Computed values

1. ordered Cs0.75Rb0.25Au (space group P-3m1, #164): r²SCAN calculated band gap 2.33 eV